Computed values

Formula, Space group, System, Functional, Remark, Result
"Si(110), with one H on each top Si atom", -, "etch step I(g) → I (on its neighbour Si), with the surface's Si-Si parted (the first reaction of I• near the Si-Si chain bond of (*Si)(*SiH)2SiI), 1.25 nm² cell", transition-state theory on rev-vdW-DF2//r2SCAN+rVV10, r2SCAN+rVV10 missed its lab check on barriers; a barrierless path may exist; another bond may react more easily; semilocal DFT tends to lower or remove radicals' barriers, log10 of the rate constant (s⁻¹) from the adsorbed state at 25 °C 8.9; log10 of the rate constant (s⁻¹) from the adsorbed state at 250 °C 10.6; log10 of the rate constant (s⁻¹) from the adsorbed state at 600 °C 11.5
hexagonal cobalt (Co), "P6₃/mmc, No. 194", "isolated 1.78 nm thick (0001) slab, thickness 9 ML, temperature 300 K, current direction [112̄0], resolved by atomic-sphere weights", PBEsol, -, fraction of the ballistic conductance carried by layer 1 from the top 12.6 %; fraction of the ballistic conductance carried by layer 2 from the top 9.5 %; fraction of the ballistic conductance carried by layer 3 from the top 12.2 %; fraction of the ballistic conductance carried by layer 4 from the top 10.1 %; fraction of the ballistic conductance carried by layer 5 from the top 11.2 %
Pt2Mo-type VNi2, Immm, "(100) top surface, current in that plane and perpendicular to [010], single crystal with fully diffuse surfaces", r2SCAN + a Boltzmann size-effect model, not checked against measurements; its bulk resistivity comes from a calculation that missed its lab check, square-wire resistivity at 295 K and 5 nm linewidth 104 μΩ cm; square-wire resistivity at 295 K and 10 nm linewidth 72.7 μΩ cm; square-wire resistivity at 295 K and 20 nm linewidth 57.3 μΩ cm
Al(CH3)3F adsorbed on Ru(0001), -, -, rev-vdW-DF2, "a bond is so stretched that an adsorbate may be little more than its pieces; a pose with a barely broken bond is lower; some starts fell apart, so it may be short-lived", intra-adsorbate Al–F bond length 1.76 Å
clean W(110), -, "ordered monolayer of the carboxylic acid C11H5F17O2 (R-COOH → RCOO* + ½ H2, R = 1H,1H,2H,2H-perfluorodecyl), 3.54 molecules per square nanometre, with 1 in the computational cell", BEEF-vdW on rev-vdW-DF2 geometries, "not checked against measurements; a carboxylate has bent over, and binds through its carbon too", SAM formation energy per molecule vs the unfunctionalized surface and gas-phase precursor (negative if exothermic) -2.53 eV
the reaction SiBrCl3* → SiCl3* + Br* on Si-terminated C49-TiSi2(021) (axes a < c < b), -, -, rev-vdW-DF2, not checked against measurements, reaction energy for separately adsorbed reactants and products -1.34 eV
CHC-covered Mo(111), -, A = 1.2 nm², RPBE//rev-vdW-DF2, the surface itself rearranges, "E_f per adsorbate at 13.3 nm⁻² (average, referenced to CH₄(g) and H₂(g)) 3.62 eV"
a free-standing (111) film of 3 cation layers cut from monoclinic (P21/c) Hf0.5Zr0.5O2, -, "Hf and Zr in alternate planes, bare", r2SCAN+rVV10, the same calculation in HSE06 missed its lab check; the k-mesh can miss a band edge, ionisation energy from the bulk band edge (mean of both faces) 7.29 eV
orthorhombic LuNiAl₄, "Cmcm, No. 63", "r2SCAN-relaxed structure, a < c < b", HSE06 + Boltzmann transport with a constant mean free path, the same calculation in r2SCAN missed its lab check; so anisotropic that a polycrystal's value can lie far from the mean, "ordinary low-field Hall coefficient R_H for B ∥ a at 295 K (negative for electrons) 2.33 ×10⁻¹⁰ m³/C; 295 K ordinary Hall coeff. (low field, B along b, − for electrons, + for holes) 1.73 ×10⁻¹⁰ m³/C; ordinary Hall coefficient R_0 in the low-field limit (T = 295 K, H ∥ c, negative for electrons) 1.82 ×10⁻¹⁰ m³/C; direction-averaged initial slope dρ_H/dB of the ordinary Hall resistivity at 295 K (negative if electron-like) 1.96 ×10⁻¹⁰ m³/C"
a-SiO₂ slab with 4.1 surface OH per nm², -, "reaction O-H* + HfCl4 → O-HfCl3* + HCl at a full inhibitor layer of (dimethylamino)trimethylsilane (bound by SiMe3(NMe2) + H* → SiC3H9* + C2H7N; 2.8 per nm²), less one molecule per cell,, at a gas pressure of 10 Pa, in a 1.45 nm² simulation cell", transition-state theory on HSE06-D3(BJ)//r2SCAN+rVV10, not checked against measurements; one patch of a glass that a learned potential made; the slab has a lower form; with estimated vibrations, "Arrhenius parameter E_a for the rate constant from the adsorbed state at 250 °C 0.70 eV; log10 of the surface reaction rate constant relative to the adsorbed state, k in s⁻¹, T = 250 °C 6.4; base-10 logarithm of the reverse rate coefficient in s⁻¹ at 250 °C 10.7; −k_B d ln k_des/d(1/T) of the gaseous product at 250 °C 0.34 eV; log10[k_des(product) (s⁻¹)] at 250 °C 12.4; decadic logarithm of the reaction probability per incident molecule at 250 °C -1.7"
adsorbed N₂H₄ on a hydroxylated rutile SnO₂(110) slab with 4.7 terminal OH and 4.7 bridging OH per square nanometre, -, associative (non-dissociative) adsorption at 0.78 nm⁻², ωB97M-V//r2SCAN+rVV10, not checked against measurements; depends on the slab's thickness, adsorption energy E_ads (negative = exothermic) -0.60 eV
non-crystalline In–Ga–Zn oxide with [In]:[Ga]:[Zn] = 2:1:2, -, "Ga atom (bonded to 4 O and 1 H; to 4 O without the defect; 2.12 Å from the defect) at interstitial H (charge -1; as H on metal; nearest metals Ga at 1.6 Å, Ga at 2.1 Å, Zn at 2.9 Å, Ga at 3.2 Å and Ga at 3.2 Å)", r²SCAN, such values missed their lab check; a learned potential made the glass; usually not the lowest form at this charge, ⁷¹Ga quadrupolar coupling constant C_Q -15.4 MHz; η (EFG) 0.58
"wz-AlN:Ca,Hf with 16.7% Ca and 16.7% Hf as percentages of all cation sites", -, "(0001) film, -2% biaxial strain, one Al₃₂Ca₈Hf₈N₄₈ SQS", r2SCAN+rVV10, -, effective coordination of N atoms 3.5; mean bond length of nitrogen atoms 1.931 Å
regular Ga-O bond near the a-Al₂O₃/a-InGaZnO₄ interface, -, "2.3 Å into the amorphous InGaZnO4 from interface 1, total charge 0, reaction: among the atoms of Ga-O + H2, a step that breaks Ga-O, In-O, In-O, In-O, Zn-O, Zn-O, Zn-O, O-Al and H-H and forms In-O, In-O, Zn-O, Zn-H, Zn-O, O-H and O-Al", r2SCAN + harmonic transition-state theory, one path at one site in one model; a more direct path may be much lower; may include a change elsewhere in the stack; only H's modes are counted; no tunnelling; not checked against measurements, forward H/D kinetic isotope effect at 125 °C 2.8; forward H/D kinetic isotope effect at 400 °C 2.3; H/D KIE for the reverse step at 125 °C 3.1; H/D KIE for the reverse step at 400 °C 2.1
"Al₂O₃(0001) (α phase, clean surface)", -, "C atom (in C9H24HfN3; bonded to 3 H and C; 2.9 Å above the adsorbate-free surface's top heavy atom) of the adsorbed product of the step Hf(NEtMe)4 → Hf(NEtMe)3* + NEtMe*, adsorption density 0.73 nm⁻²", r2SCAN ΔSCF on r2SCAN+rVV10 geometries, not checked against measurements; the product may have lower forms, carbon 1s core-electron binding energy shift (ΔCEBE) from the C site with 3 H and one C as bonded neighbours in an isolated TEMAH molecule -1.17 eV; initial-state part of the C 1s shift (relative to C bonded to 3 H and C in gaseous Hf(NEtMe)4) -0.30 eV; final-state (screening) part of the C 1s shift (relative to C bonded to 3 H and C in gaseous Hf(NEtMe)4) -0.87 eV
amorphous InGaZnO4 of low density (4.75 g/cm³), -, "Ga atom (bonded to 4 O; 3.34 Å from the defect) at interstitial H (charge +1; as a hydroxyl; nearest metals Ga at 2.4 Å, In at 2.6 Å, Zn at 2.8 Å, Ga at 3.2 Å and Zn at 3.3 Å)", HSE06 on r2SCAN geometries, such values missed their lab check; a learned potential made the glass, ⁷¹Ga quadrupolar coupling constant C_Q 16.9 MHz
"clean (010)-oriented NiSi surface (Pnma convention, b shorter than a and c)", -, "Cl atom (in Cl3Ti; bonded to Ti, and to Ni of the surface) of reacted TiCl4 (split into Cl3Ti (on Ni and Si) and Cl (on Si)), adsorption density 0.89 nm⁻²", RPBE ΔSCF on r2SCAN+rVV10 geometries, "its lab check passed, but had no case like this; the thin slab distorts; the surface is metastable, as it has a lower form; other products may be lower", BE(Cl 2p3/2) relative to the Fermi edge with single-line experimental calibration 198.48 eV
Co adatom defect in free-standing monolayer WSe₂ (2H phase), -, -, dielectric-dependent range-separated hybrid r2SCAN, a charge is only barely stable; such values missed their lab check, (-/0) thermodynamic transition level above the valence band edge 2.57 eV; (-/0) thermodynamic transition level below the conduction band edge 0.01 eV; (0/-1) transition level referenced to vacuum -3.20 eV
dissociation of adsorbed SiHF₂ into adsorbed SiHF and an adsorbed F atom on Si-terminated PtSi(011) (axes b < a < c), -, -, r2SCAN+rVV10//rev-vdW-DF2, not checked against measurements, reaction energy for separately adsorbed reactants and products -0.21 eV
free-standing puckered SnS ML with O at one S site, -, -, r2SCAN+rVV10 with spin–orbit coupling, one charge is never the lowest in HSE06 (negative U); such values missed their lab check, (0/+) thermodynamic transition level above the valence band edge -0.53 eV; (0/+) thermodynamic transition level below the conduction band edge 2.31 eV; (+1/0) transition level referenced to vacuum -5.49 eV; (-/0) thermodynamic transition level above the valence band edge 2.04 eV; (-/0) thermodynamic transition level below the conduction band edge -0.26 eV; (0/-1) transition level referenced to vacuum -2.92 eV
hexagonal SrIn₃, "P6₃/mmc, No. 194", geometry optimized at the r²SCAN level, LAK + Boltzmann transport with a constant mean free path, the same calculation in r2SCAN missed its lab check, "ordinary low-field Hall coefficient R_H for B ∥ a at 295 K (negative for electrons) 2.49 ×10⁻¹⁰ m³/C; ordinary Hall coefficient R_0 in the low-field limit (T = 295 K, H ∥ c, negative for electrons) 7.74 ×10⁻¹⁰ m³/C; direction-averaged initial slope dρ_H/dB of the ordinary Hall resistivity at 295 K (negative if electron-like) 4.24 ×10⁻¹⁰ m³/C"
cubic aluminum arsenide (AlAs), "F4̄3m, No. 216", "γ-line for a rigid shift of 1/6[112̄] on the (111) plane, glide set, p = 2×10²⁰ cm⁻³", r²SCAN, not checked against measurements, "unstable stacking fault energy γ_usf with relaxation only normal to the slip plane 1241 mJ/m²; normalised shear displacement at the peak of the γ-line, out-of-plane relaxation only 0.5; peak restoring shear stress from the GSFE curve, normal-only relaxation 17.04 GPa; generalized stacking fault energy (GSFE) at the end of the slip path, relaxed only normal to the fault plane 25.3 mJ/m²"
β-gallium oxide, "C2/m, No. 12", "Nᵢ, charge +1, spin 1, about Cs symmetry, nucleus: O with 3 Ga at 1.84 to 1.92 Å, 2.69 Å from the atom with the most spin, mean of 2 alike", DD-PBE0 on HSE06 geometries, -, isotropic ¹⁷O HFCC -9.54 MHz; anisotropic ¹⁷O hyperfine coupling constant b (A∥ = a + 2b) -2.29 MHz; C_Q(¹⁷O) 6.83 MHz; net spin within the atom's Voronoi cell 0.028 electrons
polar o-Hf₀.₅Zr₀.₅O₂ with 6.25% of the cations replaced by Si, -, "(001) film, -2% biaxial strain, one Hf₁₅Zr₁₅Si₂O₆₄ SQS", r2SCAN+rVV10, not checked against measurements, calculated band gap (counting any defect levels) 4.40 eV
gaseous GaH2(NMe3), -, name: dihydrido(trimethylamine)gallium, ωB97M-V without VV10//ωB97X-D3(BJ), -, dipole moment 4.70 D
monoclinic boron carbide (B₄C), "Cm, No. 8", "H_{C}, at the 2a Wyckoff position with 4 B nearest neighbours, average distance 1.56 Å", r²SCAN, -, "minimum H–B interatomic distance in charge state +1 1.27 Å; Δr(H) from the lattice site, q = +1 0.91 Å; minimum H–B interatomic distance in charge state 0 1.30 Å; Δr(H) from the lattice site, q = 0 0.93 Å; minimum H–B interatomic distance in charge state -1 1.25 Å; Δr(H) from the lattice site, q = -1 0.95 Å"
Ge–N bond cleavage in Ge(OH)₃-NH₂ (a cluster model of an oxidized germanium nitride surface) by HCl in aqueous solution, -, "extra explicit H2O: 3, etchant: 1 mol/L, preassociated, mechanism: associative", B3LYP-D4/C-PCM, this method missed its lab check, Gibbs free energy increase at 25 °C between the two points that define the ωB97M-V barrier 32.7 kJ/mol
monoclinic hafnium oxide, -, "(Hᵢ–Oᵢ) defect complex, charge 0, spin 1/2, about C1 symmetry, nucleus: Hf with 7 O at 2.04 to 2.24 Å, 4.32 Å from the atom with the most spin", DD-PBE0 on HSE06 geometries, this charge is never the stable one; the isotropic part lacks core polarization, A_iso(¹⁷⁷Hf) 6.88 MHz; ¹⁷⁷Hf anisotropic hyperfine parameter b (A∥ = a + 2b) 1.14 MHz
gaseous CFI, -, name: fluoroiodomethylene, r2SCAN-D4//ωB97X-D3(BJ), -, adiabatic IP 9.11 eV
β-Si3N4(0001) with 6.0 NH2 and 6.0 NH per nm², -, "O atom (in C8H11O2Si; bonded to C and Si; one of 2 alike) of the adsorbed product of the step N-H* + SiPh(OMe)3 → N-SiPh(OMe)2* + MeOH, coverage 0.67 per nm²", HSE06 ΔSCF on r2SCAN+rVV10 geometries, "its lab check passed, but had no case like this; the product may have lower forms", "O 1s binding energy (referenced to the vacuum level of the adsorbate-free surface, calibrated to one measured line) 536.42 eV"
polar o-ZrO₂ with 12.5% of the cations replaced by Ti, -, "unstressed, one Zr₂₈Ti₄O₆₄ SQS, uniform polarization inversion, SA-type oxygen displacement across the cation planes, Pbcm structure on the path", r2SCAN+rVV10, -, mean displacement of the anion sublattice relative to the cation sublattice 0.725 Å; effective charge of an anion over its travel -2.02 e
gas-phase ion-pair formation e⁻ + RhCp(CO)2 → Rh(CO)2⁺ + Cp⁻ + e⁻, -, -, B2GP-PLYP-D3(BJ)//ωB97X-D3(BJ), not checked against measurements; a ground state's spin is unsure, 0 K thermochemical limit for the reaction 10.23 eV